DFT results

gaseous Ni(MeCp)F, name: fluoro(methylcyclopentadienyl)nickel by ωB97M-V//ωB97X-D3(BJ) -> Ni(3d) character of the attached electron's orbital at the anion's equilibrium geometry 73 %, C(2p) character of the attached electron's orbital at the anion's equilibrium geometry 13 %, Ni(4s) character of the attached electron's orbital at the anion's equilibrium geometry 11 %, root-mean-square (RMS) radius of the orbital occupied by the extra electron in the geometry-optimized anion 1.4 Å
gaseous Ni(OH)2, name: dihydroxonickel by ωB97M-V//ωB97X-D3(BJ) -> Ni(3d) character of the attached electron's orbital at the anion's equilibrium geometry 70 %, Ni(4s) character of the attached electron's orbital at the anion's equilibrium geometry 25 %, root-mean-square (RMS) radius of the orbital occupied by the extra electron in the geometry-optimized anion 1.2 Å